cubic perovskite SrCoO₃, AFM stacking of FM (001) layers by PBE → electronic density of states near the Fermi level (within about 0.4 eV) 0.749 states/eV per atom, highest spin moment of any atom 1.837 μ_B, total energy with respect to the ferromagnetically initialised solution 90.14 meV per Co atom; vs observed: SrCoO3 (cubic perovskite, Pm-3m): ordered moment = 2.1 μB (polycrystal, for Co, electrochemical synthesis)